Computed values

DFT-r2SCAN predicts that Al3Ru2 [No. 139] (strained +1.12% in shear between [100] and [001]) (remark: without LO-TO splitting) has a highest optical phonon frequency at Γ of 417 1/cm.

MACE-MPA-0+D3(BJ) (machine-learned potential) predicts that CuNa4KO2Se [No. 123] has a volume per atom of 20.8 A^3/atom.

PET-OMat-S (machine-learned potential) gives CoGe2 [No. 64] a lowest optical phonon frequency at Γ (imaginary shown as negative) of 106.7 1/cm.

HSEsol predicts that CuSrBr4 [No. 140] has a net magnetization of 0.17 μB/atom.

DFT-HSE06 predicts that SnRh2Y [No. 139] (remark: doubtful: differences from other cells or methods may come from unequal k-meshes, smearings or other settings; without LO-TO splitting) has a highest optical phonon frequency at Γ of 214 1/cm.

DFT-r2SCAN gives Cu2TlKBrCl3 [No. 1] a D_calc of 4.155 g cm⁻³, a mean nearest-neighbour (NN) spacing of 2.402 Å, a unit-cell edge length a of 6.543 Å, a b-axis lattice constant of 6.632 Å, a c lattice constant of 6.634 Å and a mean nearest-neighbor distance d_NN(Cl) of 2.126 Å.

DFT-HSE06 gives AgSc2Mg [No. 225] an elastic constant C44 of 56.31 GPa, a Poisson's ratio (Hill) of 0.262, an aggregate compressional wave velocity V_P of 5.178 km/s, a polycrystalline transverse sound velocity of 2.941 km/s and a Debye temperature from elastic constants of 350.2 K.

DFT-r2SCAN predicts that MgSbSeSI [No. 12] has a static ε_r of 27.0.

GW (G0W0 from r2SCAN) gives Al6PAs5 [No. 115] (under 4 GPa pressure) a calculated minimum direct band gap of 2.174 eV.

DFT-r2SCAN predicts that LuBaTe2 [No. 166] has a D_calc of 6.910 g cm⁻³, a mean nearest-neighbour (NN) spacing of 3.160 Å, a unit-cell edge length a of 4.501 Å, a c lattice constant of 23.32 Å and an average of the 6 shortest interatomic distances from the Lu site of 3.066 Å.

DFT-r2SCAN predicts that Al6P2AsSb3 [P3m1] (on the lattice of Ga6P2AsSb3) (remark: without LO-TO splitting) has a highest optical phonon frequency at Γ of 447 1/cm.

DFT-r2SCAN predicts that RuNaF6 [No. 149] (remark: doubtful) has an effective mass of electrons of 8.50 m_e.

DFT-r2SCAN gives AlPdNb [No. 194] a D_calc of 7.958 g cm⁻³, a mean nearest-neighbour (NN) spacing of 2.629 Å, a unit-cell edge length a of 4.507 Å, a c lattice constant of 5.368 Å and an average of the 11 shortest interatomic distances from the Al site of 2.795 Å.

DFT (LDA) gives CuGaC4N4 [P-43m] (-0.75% uniaxial strain along [111]) a calculated minimum direct band gap of 3.437 eV.

DFT-r2SCAN gives Ru (-3% [11-20] uniaxial strain) a unit-cell edge length a of 2.697 Å, a c lattice constant of 4.295 Å, a D_calc of 12.65 g cm⁻³, a mean nearest-neighbour (NN) spacing of 2.620 Å, a minimum first-shell distance around Ru of 2.620 Å and a longest Ru–neighbour distance in the first coordination sphere of 2.697 Å. As measured, unstrained Ru (P63/mmc) has a = 2.704, c = 4.281 Å (293 K). As measured, unstrained Ru (hexagonal, P63/mmc) has a density of 12.3 g/cm³ (298 K).

DFT-r2SCAN predicts that InTlNa2Br4 [No. 10] (-1.5% [100] uniaxial strain) has a lowest optical phonon frequency at Γ (imaginary shown as negative) of 25.93 1/cm.

DFT-PBEsol gives Ni6Zr2HfSc3 [No. 12] (remark: doubtful: the cells may differ in a second way, such as a distortion that only some of them made, so their differences needn't come from the stated change) a DOS within ~0.4 eV of E_F of 0.887 states/eV per atom and a Γ-point frequency of the computational cell's topmost phonon branch of 240.1 1/cm.

DFT-r2SCAN gives Ag3LiY2Ba2 [No. 107] (-1% [001] uniaxial strain) an average lateral strain of 0.297 %.

DFT-HSE06 predicts that TaMo2SiC4 [P3m1] has an enthalpy of formation of 0.11 eV per atom.

r2SCAN+SOC gives Ti2AlC [R-3m] a DOS within ~0.2 eV of E_F of 0.326 states/eV per atom and a mean magnitude of the group velocity on the Fermi surface of 4.527 10⁵ m/s.

SCAN+rVV10 predicts that Y2SiSe [I41/amd] has a DOS within ~0.2 eV of E_F of 0.144 states/eV per atom.

MACE-MPA-0 (machine-learned potential) gives Fe2SrC2 [No. 139] an elastic constant C44 of 28.13 GPa, a Poisson's ratio (Hill) of 0.296, an aggregate compressional wave velocity V_P of 6.054 km/s, a polycrystalline transverse sound velocity of 3.259 km/s and a Debye temperature from elastic constants of 459.6 K.

LAK predicts that FeMo3Al2 [P3m1] (remark: not the ground state; doubtful) has a DOS within ~0.4 eV of E_F of 0.521 states/eV per atom, a spin polarization P close to the Fermi level of 5.65 % and a highest spin moment of any atom of 2.855 μ_B.

PET-OMAD-S (machine-learned potential) predicts that Pb3GeSn2 [No. 156] has a lowest optical phonon frequency at Γ (imaginary shown as negative) of 19.69 1/cm.